First-principles data

Crystal & System & Functional & Remark & A$_{iso}$(¹¹⁵In) [MHz] & Axial component of the ¹¹⁵In hyperfine tensor, (A∥ − a$_{iso}$)/2 [MHz] \\
\hline
cubic In$_2$O$_3$ & native O interstitial neighboring interstitial H (O$_{\mathrm{i}}$–H$_{\mathrm{i}}$), charge 0, spin 1/2, about C1 symmetry, nucleus: In with 6 O at 2.13 to 2.26 Å, 2.5 Å from the atom with the most spin & DFT-HSE06 & this charge is never the stable one; the isotropic part lacks core polarization & -109 & -2.43 \\